{"formula": "the reaction MoO(CH3)Cl3* → MoOCl3* + CH3* on Mo(321)", "xc": "RPBE//rev-vdW-DF2", "remark": "this method puts whole depositions too far uphill", "reaction energy (each species adsorbed separately) [eV]": -1.14}
{"formula": "CCHCHCHC(C)CHC* + O* → CCHC(C)CHCCHC* + OH* on Ru(10-11)", "xc": "r2SCAN+rVV10//rev-vdW-DF2", "remark": "not checked against measurements", "reaction energy (each species adsorbed separately) [eV]": 0.12}
{"formula": "α-cristobalite SiO2(101) with 4.9 single silanols per nm²", "case": "reaction OH* + aniline → NHPh* + H2O, 1.63 nm² cell", "xc": "HSE06-D3(BJ)//r2SCAN+rVV10", "remark": "not checked against measurements", "reaction energy (from the separated reactants to the adsorbed products) [eV]": -0.09, "reaction energy (from the separated reactants to the separated products) [eV]": 0.51, "reaction energy (from the separated reactants to the separated products, with the surface annealed) [eV]": 0.05, "desorption energy of the gaseous product [eV]": 0.60}